formula; symmetry; case; functional; remark; surface energy [J m-2]
Nb2CuO6; P-1; (100) surface, 3.6 Å thin film; MACE-MPA-0 (machine-learned potential); not the ground state; 0.5
GaLa2Te; Cmcm; (001) surface, 13.1 Å thin film; HSE06 hybrid DFT; doubtful: it includes the strain energy of another functional's geometry; 0.9
CaLi4Sb2; R-3m; (11-20) surface, 9.3 Å thin film; r²SCAN+rVV10; doubtful: it includes the strain energy of another functional's geometry; 0.7
SnBa2Te3; P-3m1; (11-20) surface, 4.8 Å thin film; DFT-LDA; doubtful: it includes the strain energy of another functional's geometry; 0.4
LaYAsSb; R3m; (11-20) surface, 6.5 Å film; HSE06 hybrid DFT; doubtful: it includes the strain energy of another functional's geometry; 1.2
K2NaBi; P63/mmc; (10-10) surface, 4.9 Å film; DFT (PBEsol); -; 0.3
Fe5Pt4Pd; P2/m; (110) surface, 9.2 Å film; EAM (force field); -; 2.6
Pd5Se; C2/m; (010) surface, 8.7 Å film; HSE06 hybrid DFT; doubtful: it includes the strain energy of another functional's geometry; 1.0
Zr2Ge; P-62m; (10-10) surface, 12.8 Å thin film; HSE06 hybrid DFT; doubtful: it includes the strain energy of another functional's geometry; 2.0
ZnBa2AsSb; P21/m; (100) surface, 14.9 Å thin film; MACE-MPA-0 (machine-learned potential); -; 0.3
Ti3Te4; C2/m; (110) surface, 10.7 Å thin film; r2SCAN meta-GGA; -; 0.6
Ga4NiRh2La; R-3m; (10-10) surface, 6.0 Å thin film; r2SCAN meta-GGA; -; 1.5
PtRh2Fe; I-4m2; (100) surface, 3.8 Å thin film; DFT (PBEsol); -; 2.6
RbLiSnCl6; P312; (11-20) surface, 9.7 Å film; r2SCAN meta-GGA; -; 0.3
InAuNiSn; C2/m; (010) surface, 4.1 Å film; MACE-MPA-0 (machine-learned potential); -; 0.7
Ba2CN2Br2; C2/m; (010) surface, 4.6 Å thin film; r2SCAN meta-GGA; -; 0.3
Zn3Zr2Sc; P4/mmm; (110) surface, 9.3 Å thin film; r²SCAN+D3(BJ)+SOC; doubtful: it includes the strain energy of another functional's geometry; 2.0
Ir; R-3m; (0001) surface, 13.3 Å thin film; r²SCAN+SOC; doubtful: it includes the strain energy of another functional's geometry; 2.3
SnPd8Sb2; C2/m; (100) surface, 13.8 Å thin film; DFT (PBEsol); -; 1.1
Cd3S2Te; Fdd2; (010) surface, 6.4 Å thin film; HISS+SOC; doubtful: it includes the strain energy of another functional's geometry; 0.4
Ca2LaN2; R-3m; (11-20) surface, 3.7 Å film; r2SCAN meta-GGA; -; 0.6
TaZr3Si2; Fmm2; (110) surface, 4.5 Å thin film; HSE06 hybrid DFT; doubtful: it includes the strain energy of another functional's geometry; 2.2
CrW; Pm-3m; (110) surface, 8.5 Å thin film; PET-OMat-S (machine-learned potential); -; 3.2
Pd2Y3; P4/mbm; (100) surface, 15.4 Å thin film; MS-PBEl; doubtful: it includes the strain energy of another functional's geometry; 1.2
Ni4CaSi6; I-42m; (001) surface, 4.2 Å thin film; r2SCAN meta-GGA; -; 1.6
Pt8Zr; I4/mmm; (110) surface, 11.9 Å thin film; r2SCAN meta-GGA; -; 1.9
TlCO2H; Pnna; (001) surface, 5.8 Å thin film; GAM; doubtful: it includes the strain energy of another functional's geometry; 0.2
SnInY4C2; P-6m2; (11-20) surface, 7.1 Å thin film; r2SCAN meta-GGA; -; 1.1
Pt7Hf; I4/mmm; (100) surface, 5.9 Å thin film; DFT (PBEsol); -; 2.4
Rb2PoCl6; I4/m; (101) surface, 6.0 Å thin film; DFT (PBEsol); -; 0.0
La6RhCo2; P-31m; (10-10) surface, 12.1 Å film; HSE06 hybrid DFT; doubtful: it includes the strain energy of another functional's geometry; 0.9
PtCaSiGe2; I4mm; (100) surface, 4.4 Å thin film; r2SCAN meta-GGA; -; 0.9